DFT results

LiFe2IO6 (space group #146) by MVS → calculated bandgap 1.66 eV